Q: What does MACE-MPA-0 (machine-learned potential) give for Al1 Ga1 N1 P1 (Cm, #8)?
A: The elastic-constant Debye temperature TD is 468.0 K.

Task: estimate the HSE06 result for Ge2 N4 Si1 (Cc, #9) (-3% uniaxial strain parallel to [010]).
Answer: theoretical E_gap 4.28 eV